Simulation summary

* gas-phase dissociative ionization e⁻ + Ge(OEt)4 → Ge(OEt)3 + OEt⁺ (rearranged) + 2 e⁻: B2GP-PLYP-D3(BJ)//ωB97X-D3(BJ) (remark: not checked against measurements) reaction threshold energy from thermochemistry at 0 K 10.26 eV
* antipolar o-ZrO₂ (Pbca) with 3.12% Mg cation substitution compensated by 1.56% vacancies on the O sublattice, on a (111) polar-phase template at 0% epitaxial strain, in its own energetically favored orientation, one Zr₃₁MgO₆₃ quasirandom configuration: HSE06 on r2SCAN+rVV10 geometries (remark: not checked against measurements) offset of the highest occupied level from that of the polar Pca2_1 film, aligned at the anions -0.10 eV, anion-aligned conduction band edge, with the polar Pca21 film's conduction band edge as zero -0.04 eV
* HfCd (space group P4/nmm): r2SCAN + Boltzmann transport with electron-phonon scattering (remark: this method missed its lab check on Hall coefficients for a constant mean free path) ordinary Hall coefficient R0 at 295 K in a weak field parallel to a (negative for electron-like carriers) 6.38 ×10⁻¹⁰ m³/C, low-field ordinary Hall coeff. (295 K, B ∥ c, n-type negative) 1.01 ×10⁻¹⁰ m³/C, direction-averaged initial slope dρ_H/dB of the ordinary Hall resistivity at 295 K (negative if electron-like) 4.59 ×10⁻¹⁰ m³/C, μ_Hall (295 K, e-ph scattering only, from direction-averaged quantities) 22 cm2/V·s
* isolated slab with 6 metal-atom layers built from bulk P21/c Hf₀.₅Zr₀.₅O₂ in the (001) orientation, alternating Hf/Zr layers, coverage of 2 NH₃ per 27 Å² surface cell on each side: r2SCAN+rVV10 (remark: not checked against measurements; sensitive to the arrangement of H) avg. O bond length (O CN = 3, lower-E_vac side) 2.10 Å, average net charge from Bader partitioning for oxygen bonded to 3 cations at the surface with the lower vacuum energy level -1.31 e, avg. O bond length (O CN = 4, lower-E_vac side) 2.20 Å, average net charge from Bader partitioning for oxygen bonded to 4 cations at the surface with the lower vacuum energy level -1.35 e, ⟨d(OH–cation)⟩ for OH shared by 2 cations (lower-vacuum-level surface) 2.15 Å, mean Bader charge on OH coordinated to 2 cations on the lower-vacuum-level side -0.72 e
* rearranged form of amorphous Al2O3 with OH, after replacing 0.9 OH per nm² by Cl, reaction OH(surface) + 1/2 Cl2(g) → Cl(surface) + 1/2 O2(g) + 1/2 H2(g), 1.11 nm² cell: RPBE//r2SCAN+rVV10 (remark: not checked against measurements; one patch of a glass that a learned potential made) average reaction energy from zero to this coverage 1.15 eV
* gas-phase reaction AlH3 → AlH + H2: transition-state theory on CCSD(T)//PBE0-D3(BJ) with Lindemann falloff (remark: the same calculation in ωB97M-V missed its lab check on main-group rates) log10 of the rate constant in s⁻¹ at 300 °C in 100 Pa of N₂ -13.3
* one Ir adatom on free-standing monolayer h-BN with a tetravacancy (one N and its three neighbours removed) whose 6 rim atoms each hold one H: RPBE on r2SCAN+rVV10 geometries (remark: the same calculation in r2SCAN+rVV10 missed its lab check; a lower state that displaces an atom of the sheet isn't counted) binding energy at the global-minimum site with respect to the free atom, positive if bound 0.69 eV, energy at the most stable site relative to an adatom on the pristine sheet -0.45 eV
* a-SiO₂ (4.1 OH/nm²), MoO2Cl2 adsorbed on a full inhibitor layer of benzotriazole (bound by benzotriazole + OH* → C6H4N3* + H2O; 2.1 per nm²), less one molecule per cell,, cell footprint 1.45 nm², gas pressure set to 10 Pa: transition-state theory on optB88-vdW//r2SCAN+rVV10 (remark: not checked against measurements; a better pose may have been missed; one patch of a glass that a learned potential made; the reference layer relaxed to a lower form; the slab has a lower form; with estimated vibrations) log10 of the equilibrium fractional coverage of the molecular (non-dissociated) precursor state at 400 °C, ignoring its reactions -7.4
* OH-covered Cu₂O(100) (5.6 bridging OH per nm²), a model for native Cu oxide, reaction [C2H5O]* + MoCl5 → Cl* + [C2H5O]MoCl4 at a full inhibitor layer of ethanol (bound by EtOH + OH* → C2H5O* + H2O; 5.6 per nm²), less one molecule per cell,, cell footprint 1.43 nm², gas pressure set to 10 Pa: transition-state theory on optB88-vdW//r2SCAN+rVV10 (remark: not checked against measurements; in the adsorbed product the ligand only bridges to the surface; other bonds change too; with estimated vibrations) Arrhenius activation energy for product desorption into the gas phase at 400 °C 0.83 eV, log10 of the desorption rate constant of the gaseous product in s⁻¹ at 400 °C 12.8
* one added water molecule (whole or as two hydroxyls) in amorphous In-Zn oxide (In:Zn = 5:1), Fermi level at the conduction band minimum, against water vapour: DD-PBE0 (remark: a learned potential made the glass; not checked against measurements, and a related check on crystals missed; without dispersion) standard deviation over sites beside voids of the formation energy (charge 0, as two hydroxyls) 0.29 eV, standard deviation over sites beside voids of the formation energy (charge 0, as a whole molecule) 0.42 eV
* H interstitial in amorphous In-Ga-Zn-O (In:Ga:Zn = 2:3:1), mean across samples, EF at CBM, reservoir ½H₂: HSE06 (relaxed in HSE06) (remark: a learned potential made the glass; the activation energy is too high, to judge by measurements) E_f + Em (lowest formation energy, long-range migration barrier), q = +1 0.44 eV
* a-InGaZnO₄ (6.9 OH/nm²), reaction C6H6N* + H* → aniline at a full inhibitor layer of aniline (bound by aniline + OH* → C6H6N* + H2O; 4.3 per nm²), lateral cell area: 1.16 nm²: r2SCAN+rVV10 (remark: one patch of a glass that a learned potential made; the slab has a lower form) Bader charge of the reacting O atom at the transition state -1.23 e, Bader charge of the reacting H atom at the transition state 0.55 e, Bader charge of the reacting N atom at the transition state -1.24 e